r2SCAN+rVV10 gives Fm-3m NbN(100) on I-4 ZnGa2Te4(001) (remark: this method failed a lab check: work of separation) a W$_{sep}$ of 1.32 J/m2. r2SCAN+rVV10 predicts that a film of Zr$_{9}$S$_{2}$ (001) on TiTe$_{2}$ (0001) has a W$_{sep}$ of 1.87 J/m2, a shortest interatomic distance across the interface of 2.80 angstrom and a contact potential difference Φ(Zr$_{9}$S$_{2}$) − Φ(TiTe$_{2}$) of -1.37 eV. r2SCAN+rVV10 with HSE06 band edges predicts that SnO on GaSe (remark: this method failed a lab check: barrier for holes) has an E$_{v}$(GaSe) - E$_{v}$(SnO) of -0.236 eV. r2SCAN+rVV10 with HSE06 band edges predicts that P2/c ScNbO4(010) on C2/c Ta2O5(111) has an E$_{v}$(ScNbO$_{4}$) - E$_{v}$(Ta$_{2}$O$_{5}$) of -0.492 eV and an E$_{c}$(ScNbO$_{4}$) - E$_{c}$(Ta$_{2}$O$_{5}$) of -0.0424 eV.